| formula | space group | theory | nearest neighbours (Al–O) [Å] | nearest neighbours (Al–C) [Å] | nearest neighbours (Lu–O) [Å] |
|---|---|---|---|---|---|
| AlLuCO | P63mc, No. 186 | r2SCAN meta-GGA | 1.80 | 2.09 | 2.24 |